TlAs (space group Pm$\bar{3}$m)
functional: r²SCAN
calculated E$_{g}$: 0.0 eV

zinc-blende CdTe (space group F$\bar{4}$3m), +1% axial strain in the [111] direction
functional: HSE06
calculated E$_{g}$: 1.4 eV
experiment: unstrained CdTe (zinc blende, F-43m): band gap = 1.47 eV (298 K)

BaAg$_{2}$S$_{2}$ (space group P$\bar{3}$m1)
functional: GW (G₀W₀@PBE)
calculated E$_{g}$: 1.6 eV

SnCSi$_{2}$O$_{8}$ (space group C2), biaxially strained by +1.5% in the (010) plane
functional: HSE06@PBE
calculated E$_{g}$: 4.7 eV